DFT results

- diffusion of the pair of substitutional Co and a vacancy on Ni sites in bulk CsCl-type NiAl: RPBE (remark: not checked against measurements) migration barrier Em 2.82 eV
- MoN in No. 62, Ge diffusion by exchange with a vacancy, on the Mo site, paired with a V_Mo, axes b < c < a: r2SCAN (remark: not checked against measurements; the perfect host can distort, which makes this less sure; a structure wasn't relaxed in its final electronic state; activation energies built on it missed their lab check) migration energy along [010] 2.78 eV, upper bound on the barrier to 3D long-range migration, Em 3.44 eV, peak energy of the highest impurity–vacancy exchange step, measured from the most strongly bound impurity–vacancy pair 2.78 eV